Simulation summary

[r2SCAN+rVV10] Pt(111) with 3.7 F per nm² on its terrace, etch step *PtF + *F → PtF2(g) (the Pt is an adatom, and takes F from the terrace), 1.07 nm² cell (remark: not checked against measurements; its electronic state is in doubt; the product is barely a minimum): reaction energy to the adsorbed products, before desorption = 0.29 eV
[harmonic transition-state theory on rev-vdW-DF2] reaction cyclo[C(CH2CH3)(Si)CHCHCHCH]* → (EtCp)* + Si* on Ni/Si-terminated NiSi(111) (remark: this method missed its lab check on barriers): base-10 logarithm of the forward reaction rate constant in s⁻¹ at 200 °C = 10.4, base-10 logarithm of the forward reaction rate constant in s⁻¹ at 300 °C = 11.1, base-10 logarithm of the forward reaction rate constant in s⁻¹ at 400 °C = 11.5, common logarithm of the rate constant of the back reaction in s⁻¹ per site, at 300 °C and unit coverages = 4.2
[LDA] B4 Al0.67Sc0.33N with 2.08% cation deficiency and 2.08% nitrogen deficiency in the form of charge-compensating vacancies, zero stress, one Al31Sc16N47 SQS supercell, coherent switching path through the planar layered-hexagonal structure (remark: the same calculation in r2SCAN+rVV10 missed its lab check; real films switch at far lower fields): forward intrinsic coercive field (maximum-slope estimate from the switching path) = 5.9 MV/cm, homogeneous-switching coercive field from the path's steepest slope, backward = 6.5 MV/cm
[LAK ΔSCF on r2SCAN geometries] amorphous-phase InGaZnO4, In atom (with a share of the trapped electrons; neighbours O at 2.17, 2.28 and 2.34 Å; nearest metal In at 2.97 Å; 3.02 Å from the defect) at interstitial H (charge -1; as a hydroxyl; nearest metals Ga at 2.5 Å, Ga at 2.5 Å, Ga at 2.8 Å, Ga at 2.9 Å and In at 3.0 Å) (remark: not checked against measurements; a learned potential made the glass; metals trap two of the electrons, and in HSE06 such forms are almost never as stable as charge +1; includes a lasting rearrangement of the glass; without the cell's charged background, about 0.2 eV higher per unit of positive charge): ΔBE(In 3d) relative to the In mean in the defect-free film = 0.00 eV
[r2SCAN] α-Al2O3 in R-3c, N on O's site next to interstitial H, charge 0, C1 symmetry, local vibrational mode: the 2nd highest of 3, a bend or wag of H across its bond to N: kinetic energy distribution (KED) fraction for the H atom in the defect = 0.96, angle of the mode eigenvector to the crystallographic c axis at the defect's hydrogen atom = 49 °
[HSE06-D3(BJ)//r2SCAN+rVV10] strained Si0.5Ge0.5(001)-(2×1):H, lattice-matched in plane to Si (−2.0%), with the reaction site excluded from the H coverage, reaction Si2H6(g) → SiH3* + SiH3* (dissociative adsorption) at the two atoms of one dimer (bare Ge and bare Ge), cell cross-section 2.36 nm² parallel to the surface (remark: not checked against measurements; one random arrangement of the alloy): adsorption energy before reaction, E(adsorbed) − E(separated) = -0.64 eV, reaction energy relative to the separated reactants = -2.34 eV
[r2SCAN+rVV10] slab model of the monoclinic HfO2 (001) surface (P21/c, free-standing, 6 cation layers), HF adsorbed on both faces, 1 per 26 Å² on each (remark: not checked against measurements): average surface M–F_2c bond length = 2.12 Å, Bader partial charge averaged over surface fluorine atoms bridging 2 cations = -0.75 e, average surface M–O_2c bond length = 1.98 Å, Bader partial charge averaged over surface oxygen atoms bridging 2 cations = -1.22 e, average surface M–O_3c bond length = 2.10 Å, Bader partial charge averaged over surface oxygen atoms bridging 3 cations = -1.31 e
[HSE06 on r2SCAN geometries] amorphous In-Ga-Zn-O (In:Ga:Zn = 4:1:1), Ga atom (bonded to 4 O; 2.53 Å from the defect) at an O vacancy holding two H (charge +2; as one H on metal and a hydroxyl; the missing O was bonded to 3 In and 1 Ga; nearest metals In at 2.2 Å, In at 2.2 Å, In at 2.3 Å, Ga at 2.4 Å and In at 3.1 Å) (remark: such values missed their lab check; a learned potential made the glass): ⁷¹Ga quadrupolar coupling constant C_Q = 18.9 MHz
[CCSD(T)//ωB97X-D3(BJ)] gas-phase dissociation AlMe(vinyl) → Al(vinyl) + CH3 (remark: not checked against measurements): bond dissociation energy at 0 K = 1.81 eV
[r2SCAN+rVV10 on rescaled rev-vdW-DF2 geometries] P_Ta defect at a depth of 0.9 Å in N-terminated ε-TaN(10-11), relaxed P position: off-site (remark: the same calculation in rev-vdW-DF2 missed its lab check on pure metals; metastable, as a structure with a displaced host atom lies lower): P-on-Ta defect formation energy E_f (chemical potentials: gas-phase PH3 − 3/2 H2 for P, elemental solid for Ta) = 2.25 eV, seg. energy (ref. like site at depth 3.3 Å, negative favors this site) = -1.97 eV
[RPBE on r2SCAN geometries] TaC in Fm-3m, Ti on Ta's site (remark: not checked against measurements): solution energy of Ti relative to bulk Ti and bulk Ta = -0.93 eV
[rev-vdW-DF2] CH2CH(O)CHCH adsorbed on the Mo (110) facet (remark: this method missed its lab check): formation energy w.r.t. CH4(g) + H2O(g) + H2(g) = 2.03 eV
[HSE06] quartz (silicon dioxide) in #154, pair made of oxygen-site fluorine and an oxygen vacancy defect, ground-state structure at each charge state q (remark: not checked against measurements): relaxation volume in charge state 0 = -2.1 Å^3
[r2SCAN-D4//ωB97X-D3(BJ)] gas-phase ion-pair formation e⁻ + i-C3F7OCH3 → i-C3F7⁻ + OCH3⁺ (rearranged) + e⁻, parent molecule: heptafluoroisopropyl methyl ether (remark: not checked against measurements): thermodynamic threshold energy at 0 K = 8.65 eV
[ωB97M-V//ωB97X-D3(BJ)] gas-phase ion-pair formation e⁻ + AlH(NEtMe) → Al(NEtMe)⁺ + H⁻ + e⁻ (remark: not checked against measurements; unsure, as CCSD(T) disagrees): thermodynamic threshold energy at 0 K = 8.47 eV
[RPBE at r2SCAN's lattice] 4H-silicon carbide, carbon-site fluorine, 4H polytype, charge -1, Cs symmetry, atom: the defect's F, with 1 Si as neighbours: Einstein frequency along the stiffest axis (all other atoms fixed) = 544 cm^-1
[optB88-vdW//rev-vdW-DF2] CH2CNCH2 adsorbed on Al-terminated θ-CuAl2(001) (remark: the same calculation in rev-vdW-DF2 missed its lab check; the surface itself rearranges): formation energy w.r.t. CH4(g) + NH3(g) + H2(g) = 2.52 eV
[rev-vdW-DF2] bare Cu(111) substrate, ordered monolayer of the carboxylic acid C12H22O2 (R-COOH → RCOO* + ½ H2, R = undec-10-enyl), areal density 5.21 nm⁻², 2-molecule supercell (remark: this kind of calculation missed its lab check; such changes were mostly too negative): work function shift ΔΦ on coating = -0.67 eV
[scalar-relativistic MP2] an isolated pair of neutral Mn and Se atoms, lowest electronic state found, head-on collision, by centre-of-mass energy (remark: not checked against measurements; less sure, as one determinant describes the pair poorly): closest-approach distance at 100 eV = 1.010 Å
[ωB97M(2)//PBE0-D3(BJ)] gas-phase reaction Ga(tBu)3 + NH3 → Ga(tBu)2(NH2) + isobutane (remark: not checked against measurements): ΔH_rxn at 298 K = -89.8 kJ/mol
[RPBE ΔSCF on r2SCAN+rVV10 geometries] adsorbate-free (111) surface of CoSi2 with Si/Co/Si as its top three atomic layers, Si atom (bonded to 2 Cl, and to Co and Si of the surface) of intact adsorbed SiCl2, θ = 0.91 nm⁻² (remark: its lab check passed, but had no case like this): Si 2p3/2 XPS peak position on a Fermi-referenced binding-energy scale calibrated with one measured line = 100.67 eV, Si 2p3/2 core-level shift with respect to the substrate line = 1.18 eV
[r2SCAN+rVV10] a-SiOCN containing 11 at.% H (Si40O40N18C10H14 cell), reaction Si-N + HCl → Si-Cl + H-N of one molecule with one Si-N bond, one reaction site chosen for its low-lying saddle point, scissile bond 1.69 Å, target Si with a first shell of 2 O and 2 N, leaving N with 1 H and 2 Si at 117° and 135° to the scissile bond (remark: this method missed its lab check on reaction energies; the glass is a bond-switching model; the attacked bond doesn't fully break): overall reaction energy from the free gas molecule and guest-free glass to the product (negative if downhill) = -0.50 eV
[PBEsol ΔSCF on r2SCAN+rVV10 geometries] Ru(0001), with a full layer of H in fcc hollows, N atom (in NH2; bonded to 2 H, and to 2 Ru of the surface) of reacted NH (turned into NH2 (with H from the slab, on Ru)), coverage 0.99 per nm² (remark: other products may be lower): N 1s XPS peak position on a Fermi-referenced binding-energy scale calibrated with one measured line = 398.29 eV
[HSE06] Ir2ZnB2 in #139, r2SCAN-optimized geometry: ρ₀λ product along a (constant mean free path approximation) = 31.5 ×10⁻¹⁶ Ω m², (ρ₀λ)_c, constant mean free path = 228 ×10⁻¹⁶ Ω m², resistivity-mean free path product ρλ in the constant-λ approximation (from the orientationally averaged conductivity) = 44.2 ×10⁻¹⁶ Ω m²
[PBEsol] indium(III) phosphide (InP) in #216, stretched along [100] with all other stress components relaxed to a constant 4 GPa hydrostatic pressure, stress and strain in excess of their hydrostatic values: true stress at 15% tensile strain = 11.1 GPa, true stress at 17.5% tensile strain = 13.2 GPa, true stress at 20% tensile strain = 15.2 GPa, true stress at 22.5% tensile strain = 17.0 GPa, true stress at 25% tensile strain = 18.3 GPa
[r2SCAN+rVV10] a free-standing (-101) film of 7 cation layers cut from monoclinic (P21/c) ZrO2, bare (remark: not checked against measurements): surface formation energy (mean of both faces) = 1.6 J/m², energy above the bulk monoclinic (P21/c) polymorph = 517.0 meV per cation, vacuum-level difference ΔE_vac between the two sides (absolute value) = 0.00 eV
[r2SCAN+rVV10] CH4 adsorbed on Si(111), with one CH3 on each top Si atom, coverage 0.87 per nm², intact: q_ads (Bader, net) = 0.00 e, adsorption-induced vacuum level shift = -0.01 eV
[HSE06] monoclinic gallium(III) oxide, pair made of oxygen-site carbon and gallium-site silicon, ground-state structure at each charge state q (remark: not checked against measurements): V_rel (q = -1, EF = VBM) = 3.7 Å^3, Ω_rel for q = -1 with EF at the conduction-band minimum = -3.7 Å^3, linear strain dependence of the formation energy under in-plane biaxial tension on (001), defect charge -1, Fermi level pinned at the valence band edge = -77 meV/%, strain sensitivity of the charged-state formation energy at the VBM, q = -1, uniaxial tensile stress along [100], signed per unit tensile strain = -60 meV/%
[r2SCAN+rVV10] pseudomorphic Al on Pt(111), 3 monolayers (remark: the slab's magnetism may be an artefact): surface work function = 3.84 eV, shortest bond from the contact layer to a substrate Pt atom = 2.52 Å, magnitude of the Hirshfeld spin moment per top-layer atom = 0.00 μB
[RPBE//r2SCAN+rVV10] LaF3(0001) surface, reaction La* + F* + Hhfac(g) → La(hfac)* + HF(g) at a top La atom (originally bonded to 9 F), simulation cell with a 1.33 nm² cross-section parallel to the surface (remark: not checked against measurements): ligand uptake energy (negative = exothermic) = 0.60 eV
[LC-ωPBE-D3(BJ)/SMD//B3LYP-D4 with no outer waters and a literature proton hydration energy] the aqueous equilibrium [TeF6(OH)]⁻ ⇌ [TeOF6]²⁻ + H⁺ (remark: the same calculation in ωB97M-V/SMD missed its lab check; the method's mean absolute error on like measurements is 4.1 log units): pK_a at 25 °C = 4.6
[LAK + Boltzmann transport with a constant relaxation time] La2TeI2 in R-3m, r2SCAN structure (remark: the same calculation in r2SCAN missed its lab check on Hall coefficients for a constant mean free path; without dispersion, so weakly bound layers or chains may lie too far apart; the mean Hall coefficient's sign depends on the scattering that is assumed; so anisotropic that a polycrystal's value can lie far from the mean; numerically unsure, as it hardly conducts in one direction): initial slope dρ_H/dB of the ordinary Hall resistivity for B ∥ a at 295 K (negative if electron-like) = 7.29 ×10⁻¹⁰ m³/C, ordinary Hall coefficient R0 in the low-field limit (T = 295 K, H ∥ c, negative for electrons) = -0.274 ×10⁻¹⁰ m³/C, orientation-averaged normal Hall coefficient at 295 K (low field, negative for n-type conduction) = 4.77 ×10⁻¹⁰ m³/C